Simulation summary

r2SCAN gives double perovskite Sr₂InTaO₆ an EFG V_zz (Sr) of -4.33 ×10²¹ V/m², a (V_xx − V_yy)/V_zz at the Sr site of 0.61, a magnitude of the Sr quadrupole coupling constant of 31.9 MHz, a highest NQR transition frequency for Sr of 5.15 MHz, an EFG V_zz (In) of 0.90 ×10²¹ V/m² and a (V_xx − V_yy)/V_zz at the In site of 0.30.